Calculated properties

r2SCAN on HSE06 geometries gives B on C's site next to interstitial O in 4H-SiC [P63mc] (4H polytype, charge +2, spin 1/2, on the quasi-cubic site of C, about Cs symmetry, nucleus: B with 1 O at 1.32 Å and 2 Si at 1.96 Å, part of the defect and with the most spin) a ¹¹B nuclear quadrupole coupling eQV_zz/h of 4.73 MHz and a net spin within the atom's Voronoi cell of 0.252 electrons.
harmonic transition-state theory on RPBE//rev-vdW-DF2 predicts that the elementary step NH* + O* → OH* + N* on IrAl(110) with mixed Al/Ir termination has a log10 of the forward rate constant in site⁻¹ s⁻¹ at 200 °C and unit coverages of -2.6, a log10 of the forward rate constant in site⁻¹ s⁻¹ at 300 °C and unit coverages of 0.1, a log10 of the forward rate constant in site⁻¹ s⁻¹ at 400 °C and unit coverages of 2.1 and a log10(k_rev/s⁻¹) at 300 °C, per site at unit coverages of 6.9.
PBEsol ΔSCF on r2SCAN geometries gives a Hf atom (bonded to 7 O at 2.06 to 2.29 Å; 5.1 Å into the monoclinic HfO2(010) from the electrode's outer plane) in a stack of monoclinic HfO2(010) between Pt(111) electrodes (remark: atoms' shifts narrowly missed their lab check; one small model of the interface; the oxide's binding energies are probably too high) a ΔBE (Hf 4f, Fermi-referenced solid minus vacuum-referenced HfF4 gas) of -8.59 eV.
GGA-PBEsol predicts that P42/nmc tetragonal ZrO2, Ca on 3.12% of cation sites, compensating O vacancies on 1.56% of O sites (epitaxial constraint: polar phase (001), biaxial strain -1%, orientation of lowest energy for this phase, 1 SQS, Zr31CaO63) (remark: not checked against measurements) has a short lattice constant of the pseudocubic cell of 5.004 angstrom, an intermediate-length cell edge in the pseudocubic setting of 5.093 angstrom and a long-axis lattice parameter of the pseudocubic cell of 5.206 angstrom.
HSE06 on r2SCAN geometries gives an O atom (bonded to 4 Zn; 3.46 Å from the defect) at an O vacancy holding two H (charge +2; as one H on metal and a hydroxyl; the missing O was bonded to 1 Ga and 3 Zn; nearest metals Ga at 1.9 Å, Zn at 1.9 Å, Zn at 2.1 Å, Zn at 2.8 Å and Zn at 3.3 Å) in amorphous Ga-Zn-O with Ga:Zn = 1:2 (remark: such values missed their lab check; a learned potential made the glass) a ¹⁷O NMR quadrupolar coupling parameter C_Q of 4.85 MHz.
GGA-PBEsol gives diffusion of interstitial Si in monoclinic HfZrO4 [#7] (an ordered alloy, path: the lowest for long-range travel along one line, charge +4) (remark: a rival form or path lies close; not checked against measurements) a ΔVm (> 0 if the migration barrier rises under compression) of -2.3 Å³, a dE_m/dε for in-plane biaxial strain, (001) plane (ε > 0 in tension) of 100 meV/% and a dE_m/dε (uniaxial stress ∥ [100], tensile ε > 0) of 41 meV/%.
optB88-vdW//r2SCAN+rVV10 predicts that the reaction Ru(tmm)(CO)3 → Ru(tmm)(CO)2* + CO* (Ru(tmm)(CO)3 = tricarbonyl(trimethylenemethane)ruthenium) at a full inhibitor layer of pyrrole (bound by pyrrole → C4H4N* + ½ H2; 3.9 per nm²) on TiN(100) (clean surface) (1.78 nm² surface unit cell) (remark: not checked against measurements; the inhibitors move aside, over an unknown barrier) has a reaction energy from the separated reactants to the adsorbed products of 0.41 eV.
ωB97M-V//ωB97X-D3(BJ) gives gaseous Se(NH2)2 (name: diamidoselenium) (remark: the ion is at best metastable) a Se 4p character of the excess-electron orbital in the relaxed anion of 47 %, a N 2p character of the excess-electron orbital in the relaxed anion of 43 %, a Se 4s character of the excess-electron orbital in the relaxed anion of 4 % and a r.m.s. radius of the attached electron's orbital in the geometry-optimised anion of 2.1 angstrom.
LC-ωPBE-D3(BJ)/SMD//B3LYP-D4 predicts that the aqueous reaction in which HO2⁻ oxidizes the silicon–silicon bond of SiHF-Si on an edge of the hydrogen-capped ten-silicon cage representing the silicon (100) face (stepwise oxidative pathway, 1 M etchant, 3 added explicit waters) (remark: this method missed its lab check; no saddle was found, so a constrained structure stands in for it) has a ΔG‡(TS1) vs. separated reactants (Si–O formation, 25 °C) of 24.9 kJ/mol.
rev-vdW-DF2 gives NH3* → NH2* + H* on Rh(111) (remark: this method missed its lab check) an energy barrier for the surface reaction from the adsorbed initial state of 1.37 eV and an apparent activation energy relative to the gas-phase reactant of 0.23 eV.
r2SCAN + a Boltzmann size-effect model gives tetragonal Ta3B2 [#127] ((110) single crystal, transport along [001], fully diffuse surface scattering (p = 0)) (remark: not checked against measurements; its bulk resistivity comes from a calculation that missed its lab check) a thin-film resistivity at 295 K and 5 nm thickness of 16.6 uOhm cm, a thin-film resistivity at 295 K and 10 nm thickness of 11.9 uOhm cm and a thin-film resistivity at 295 K and 20 nm thickness of 9.28 uOhm cm.
RPBE//rev-vdW-DF2 predicts that SiBrCl* on Si-terminated TaSi2(10-12) (remark: the same calculation in rev-vdW-DF2 missed its lab check) has a formation energy with HCl(g), SiH4(g), HBr(g) and H2(g) as reference species of -1.46 eV.
r2SCAN+rVV10//rev-vdW-DF2 gives W(C2H4)Br adsorbed on W(110) (remark: the same calculation in rev-vdW-DF2 missed its lab check) an energy of formation from W(s), HBr(g), CH4(g) and H2(g) of -0.78 eV.
ωB97M-V/SMD//B3LYP-D4 with no outer waters gives the aqueous conversion of [In(C2H4NO2)(H2O)4]²⁺ (octahedral, singlet, ligand bound by 1 O on N and 1 carbonyl O, protonated at amide N) to [In(C2H4NO2)(H2O)5]²⁺ (pentagonal bipyramidal, singlet, ligand bound by 1 O on N and 1 carbonyl O, protonated at amide N) (balanced by liquid water; ligand, in any protonation state: acetohydroxamate) (remark: not checked against measurements) a standard Gibbs energy change at 25 °C of 7.9 kJ/mol.
GGA-PBEsol predicts that anatase TiO2 co-doped with 2 La and 1 Mo on Ti sites per 8 formula units (lowest-energy arrangement identified, zero stress, space group P1, ideal anatase setting with a ≤ b, monodomain, clamped (constant-strain) response at 0 K) (remark: the same calculation in r2SCAN+rVV10 missed its lab check; the anatase cell is probably only metastable; the anatase cell is partly reconstructed; the cell is polar, so this may be a frozen ferroelectric's response) has an avg. static dielectric constant κ of 30.9, an εa(0) of 45.1, a static κ along the b axis of 29.9 and a static dielectric constant along c of 17.7.
HSE06 on r2SCAN+rVV10 geometries gives Pca2₁ ZrO2 with 6.25% Co on cation sites, compensated by vacancies on 3.12% of O sites (stress-free, one SQS (Zr30Co2O62), homogeneous switching, polar layers become spacers and spacers become polar) a calculated VBM–CBM gap (at the transition state) of 4.22 eV.
ωB97M-V//ωB97X-D3(BJ) predicts that the gas-phase dissociative ionization e⁻ + GeEt3 → GeEt2 + C2H5⁺ + 2 e⁻ (remark: not checked against measurements) has a minimum energy thermochemically required for the reaction at 0 K of 9.87 eV.
HSE gives an Au-on-Ga substitution in wurtzite GaN (overall spin moment 3 μB when the defect charge is +1, 2 μB when it is 0) a mass-weighted lattice relaxation ΔQ between the +1 and 0 charge states of 2.65 amu^½ Å and a ΔR_max between charge states +1 and 0 of 0.16 angstrom.
r²SCAN gives polar orthorhombic (Pca21) HfO2 with Gd on 6.25% of the cation sites and Ta on 6.25% of the cation sites (stress-free, one quasi-random Hf28Gd2Ta2O64 cell, single domain, axis 1 the long one and 3 along the polarization as counted from fluorite) (remark: not checked against measurements) a C11 of 366 GPa, a C22 of 405 GPa, a C33 of 394 GPa, a C23 of 131 GPa, a C13 of 108 GPa and a C12 of 141 GPa.
TASK on r2SCAN geometries predicts that InAs (F-43m) with Sn on 1.56% of the In sites (2.8×10²⁰ cm⁻³) (periodic array of neutral dopants, at the undoped r2SCAN+rVV10 lattice, no spin-orbit coupling) (remark: not checked against measurements; the Fermi level is uncertain; the sampled k-points may miss some valleys) has a penetration of the Fermi level into the conduction band of 1.129 eV.
ωB97X-D3(BJ) predicts that gaseous SnH3(CF3)⁺ (doublet, cation of: trihydrido(trifluoromethyl)tin) has a Hirshfeld atomic charge of Sn of 0.69 e, a charge on each hydrogen atom by Hirshfeld partitioning of 0.00 e, a Hirshfeld (stockholder) charge of the trifluoromethyl moiety of 0.32 e, an integrated spin density on the Sn atom (Hirshfeld partitioning) of 0.20, a Hirshfeld spin density on each hydrogen atom of 0.01 and a spin population on CF₃ (Hirshfeld) of 0.76.
DD-PBE0 on HSE06 geometries gives Co on Ga's site in InGaZnO4 [P2/m] (Ga and Zn ordered in rows, charge +1, spin 3/2, about Cs symmetry, nucleus: O with 1 Co at 1.86 Å, 2 Zn at 2.01 Å and 1 Ga at 2.16 Å, 1.86 Å from the atom with the most spin) (remark: the ground state is unsure) an isotropic hyperfine parameter a for ¹⁷O of -16.0 MHz, an A_dip(¹⁷O) (A∥ = A_iso + 2A_dip) of 4.36 MHz and a net spin within the atom's Voronoi cell of 0.132 electrons.
r2SCAN on HSE06 geometries gives a P-on-Si substitution in quartz (SiO2) [#154] (charge 0, spin 1/2, about C2 symmetry, nucleus: Si with 4 O at 1.60 to 1.63 Å, 3.06 Å from the atom with the most spin, mean of 2 alike) (remark: this charge is never the stable one) a net spin within the atom's Voronoi cell of 0.001 electrons.
scalar-relativistic r2SCAN predicts that an isolated neutral Xe–Hg atom pair (sign convention: + for a positive Hg end, state: lowest found) has an electric dipole moment at an internuclear distance of 1.5 Å of -3.96 D, an electric dipole moment at an internuclear distance of 1.6 Å of -3.97 D, an electric dipole moment at an internuclear distance of 1.8 Å of -3.91 D, an electric dipole moment at an internuclear distance of 2 Å of -3.65 D, an electric dipole moment at an internuclear distance of 2.2 Å of -3.20 D and an electric dipole moment at an internuclear distance of 2.4 Å of -2.66 D.